Calculated properties

GGA-PBEsol gives SnGe3 [No. 160] (+1% biaxial strain in the (0001) plane, other dimensions held) a mean NN distance of 2.521 Å, a shortest Ge–neighbor distance in the first coordination shell of 2.463 Å and a longest Ge bond length in the first coordination shell of 2.658 Å.
GGA-PBE gives LiFeC2O6 [R32] (+1.5% uniaxial strain along [0001]) a magnetization M of 0.50 μB/atom.
HSE predicts that Mn2PI [No. 8] (-3% uniaxial strain along [100]) has a calculated VBM–CBM gap of 1.96 eV.
SevenNet-l3i5 (machine-learned potential) gives NiRuGdSi2 [No. 119] (+0.75% uniaxial strain along [001]) a volume of 16.2 Å³ per atom.